{"formula": "the gas-phase dissociative electron attachment e⁻ + AlH3(PH3) → AlH3⁻ + PH3", "xc": "ωB97M-V//ωB97X-D3(BJ)", "remark": "not checked against measurements", "0 K thermochemical threshold energy [eV]": 0.27}
{"formula": "gas-phase dissociative ionization e⁻ + Se(NMe2)2 → Se(NMe2)⁺ + NMe2 + 2 e⁻", "xc": "r²SCAN-D4//ωB97X-D3(BJ)", "remark": "not checked against measurements", "0 K thermochemical threshold energy [eV]": 9.31}
{"formula": "gas-phase dissociative electron attachment e⁻ + Zr(vinyl)Cl3 → Zr(vinyl)Cl2⁻ (rearranged) + Cl", "xc": "PBE0-D3(BJ)//ωB97X-D3(BJ)", "remark": "not checked against measurements", "0 K thermochemical threshold energy [eV]": 2.70}
{"formula": "gas-phase dissociative ionization e⁻ + NiCl2(NHMe2) → NiCl(NHMe2) + Cl⁺ + 2 e⁻", "xc": "r²SCAN-D4//ωB97X-D3(BJ)", "remark": "not checked against measurements", "0 K thermochemical threshold energy [eV]": 16.74}